First-principles data

| formula | case | theory | remark | final-state relaxation term in BE(Zn 2p3/2) − BE(substrate Zn 2p3/2) [eV] |
|---|---|---|---|---|
| hydroxylated w-ZnO(0001) with a bridging OH coverage of 5.6 nm⁻² | surface Zn atom (bonded to 3 O, and to O of the adsorbate; 1.5 Å below the adsorbate-free surface's top heavy atom) beside the adsorbed product of the step O-ZnMe* + H2O → O-Zn(OH)* + CH4 (earlier: ZnMe2 binds at O-H and loses Me as CH4), coverage 0.92 per nm² | r²SCAN ΔSCF on r²SCAN+rVV10 geometries | its lab check passed, but had no case like this; the slab has an unscreened polarization field; the product may have lower forms | 0.08 |